Computed values

| Compound | Space group | Case | Theory | Remark | Result |
|---|---|---|---|---|---|
| Cu | Fm-3m | Ir_Cu-H_i pair, 108 atoms in the defect-free supercell | r²SCAN | not checked against measurements | maximum binding energy among the configurations examined (attraction positive) 0.140 eV |
| NiSi | Pnma | defect complex of Ge_Si with off-centre O_Ni, MnP-type, 96-site supercell, pair separation 4.58 Å, lattice-site separation 4.04 Å, no common host neighbors, O coordinated by 3 Si | PBEsol on rescaled r2SCAN geometries | not checked against measurements; may include binding to the vacancy beside O | Eb (positive if bound) 0.006 eV |
| Rh | Fm-3m | Cu-C pair (Cu on Rh's site and interstitial C), 108-site supercell, 4.27 Å apart, sharing 1 host neighbour, C beside 6 Rh | r²SCAN | not checked against measurements | Eb (positive if bound) 0.037 eV |
| Al | Fm-3m | Co-O pair (Co on Al's site and interstitial O), 108-site supercell, 3.37 Å apart, sharing 2 host neighbours, O beside 4 Al | PBEsol on rescaled r2SCAN geometries | not checked against measurements; too high if the lone guest has a lower state with a moment; may not be converged with the k-mesh | Eb (positive if bound) 0.027 eV |